Task: estimate the r2SCAN+rVV10 result for a surface O atom (bonded to H and Al, and to In of the adsorbate; 0.1 Å below the adsorbate-free surface's top heavy atom) beside reacted InMe3 (split into C2H6In (on O) and CH3 (on Al)) on a-Al2O3 (7.2 OH/nm²) (coverage 0.90 per nm²) (remark: one small patch, and a learned potential made the glass; the surface is metastable, as it has a lower form; other products may be lower).
Answer: bond length O-H 0.96 Å, bond length O-Al 1.76 Å and bond length O-In (to the adsorbate) 2.30 Å

Q: What does r2SCAN+rVV10 give for a surface O atom (bonded to H and 2 Hf; donating an H bond to O; 0.1 Å above the adsorbate-free surface's top heavy atom) beside reacted H2O (split into OH (on Hf) and H (on O)) on clean (-111)-oriented monoclinic HfO2 surface (coverage 0.76 per nm²) (remark: other products may be lower)?
A: The bond length O-H is 0.99 Å, the shortest bond length O-Hf is 2.13 Å, the longest bond length O-Hf is 2.18 Å and the hydrogen-bond length from H to its acceptor (donated to O) is 1.80 Å.

Task: estimate the r2SCAN+rVV10 result for an O atom (in C4H11HfO3; bonded to H and Hf; accepting an H bond from O) of the adsorbed product of the step O-Hf(OEt)3* + H2O → O-Hf(OH)(OEt)2* + EtOH (earlier: Hf(OEt)4 monomer binds at O-H and loses OEt as EtOH) on α-cristobalite SiO2(101) with 4.9 single silanols per nm² (coverage 0.61 per nm²) (remark: the product may have lower forms).
Answer: bond length O-H 0.96 Å, bond length O-Hf 2.03 Å, hydrogen-bond length from H to its acceptor (accepted from O) 1.84 Å and height above the adsorbate-free surface's top heavy atom 1.4 Å